Computed values

1. Ba-Rh-Zn compound BaRh₃Zn₂ (#191): PET-OMat-S (machine-learned potential) VRH shear modulus G 45.82 GPa, Young's modulus (Voigt–Reuss–Hill average) 119.9 GPa, second-order elastic constant C11 157.7 GPa, second-order elastic constant C12 77.38 GPa, second-order elastic constant C13 71.55 GPa, second-order elastic constant C33 182.7 GPa
2. La-Au-Ag compound LaAu₂Ag₂ (#139): SevenNet-0 (machine-learned potential) formation energy from the elements -0.5 eV/atom
3. Fe-Zn compound FeZn (#123): DFT-LDA total magnetic moment per atom 1.2 μ_B/atom
4. TiPtS₂Se₂ (#6), iodine replacing selenium (I(Se)) (next to 1 Pt and 2 Ti), site fraction 1/8: HSE06 hybrid DFT (remark: doubtful: it includes the strain energy of another functional's geometry) substitution energy E_sub 0.6 eV
5. Ga₂Se₃S₂ (#8): LC-ωPBE (remark: doubtful: it includes the strain energy of another functional's geometry) mixing enthalpy with respect to I4/m Ga₂Se₅ and I4/m Ga₂S₅ -74.08 meV per atom
6. ordered Hf₀.₅Zr₀.₅Se₅ (#38): DFT-LDA volume 25 A^3/atom
7. L12 Ni₃Sn (#221): optB86b-vdW average DOS within approximately ±0.4 eV of the Fermi level 0.853 states/eV per atom
8. Ir-In compound Ir₇In (#225), neutral indium vacancy defect (Vac(In)), cell size N_atoms = 32: r2SCAN meta-GGA (remark: doubtful) average DOS within approximately ±0.4 eV of the Fermi level 0.801 states/eV per atom